Calculated properties

compound; case; functional; E_f [eV]
WSeTe; neutral W-site vacancy (VW) in a sheet, 36-atom simulation cell, with respect to the elemental phases; DFT-r2SCAN; 4.14